FeTi2Te3Se [Cm, #8]
functional: DFT (PBEsol)
density of states within about 0.2 eV of the Fermi level: 0.860 states/eV per atom
spin polarisation near the Fermi level: -20.78 %
largest spin moment on one atom: 1.899 μB